## O_3≡Si• defect near the SiO2/Si(001) interface (model 2), 2.6 Å into the amorphous SiO2 from interface 1, total charge 0, reaction: Si-Cl + H2O → Si-OH + HCl
r²SCAN+rVV10 results
remark: one path at one site in one model; not checked against measurements
E_a (forward): 1.14 eV
reverse energy barrier: 1.55 eV
reaction energy: -0.41 eV

## oxygen vacancy close to the Ge(001)–GeO2 interface in structural model 2, 1.5 Å into the Ge from interface 1, total charge 0, reaction: Ge-Ge + H2O → Ge-OH + H-Ge
RPBE results
remark: one path at one site in one model; not checked against measurements
E_a (forward): 2.20 eV

## C adatom over second-layer C, dangling bond backed by three Si, near the nitrogen-treated SiO2 interface on polar 4H-SiC, 0.5 Å into the amorphous SiO2 from interface 1, the Si face, (0001), of 4H-SiC against nitrided SiO2, total charge -1, reaction: C-H + H in a bond of the channel → bare C + H2
HSE06 results
remark: one path at one site in one model; the bonds that change differ from those named; a lower spin state wasn't relaxed; this method missed its lab check
E_a (forward): 4.42 eV
reverse energy barrier: 0.83 eV
reaction energy: 3.59 eV

## an O vacancy near the interface of amorphous HfO2 on amorphous SiO2, 5.6 Å into the amorphous HfO2 from interface 2, total charge +1, reaction: H in the O vacancy → the vacancy + H on a nearby anion
r²SCAN results
remark: one path at one site in one model; not checked against measurements
E_a (forward): 3.15 eV

## O vacancy (V_O) near the interface in Al-doped HfO2 on SiO2 on Si(001), 0.8 Å into the amorphous SiO2 from interface 2, the first interface of SiO2 with HfO2, total charge 0, reaction: Si-Si + H2 → Si-H + H-Si
HSE06 results
remark: one path at one site in one model; an end point may not be fully relaxed; may include a change elsewhere in the stack; more than one step, with one saddle converged; not checked against measurements
E_a (forward): 2.65 eV

## a Ge dangling bond (backed by two Si and one Ge) near the interface of SiO2 on relaxed Si0.75Ge0.25(001), 0.9 Å into the Si0.75Ge0.25 from interface 1, total charge 0, reaction: Ge• + H2O → Ge-OH + H
HISS results
remark: one path at one site in one model; the released atom ends up bonded, not free; an end point may not be fully relaxed; not checked against measurements
E_a (forward): 0.97 eV
reverse energy barrier: 0.84 eV
reaction energy: 0.13 eV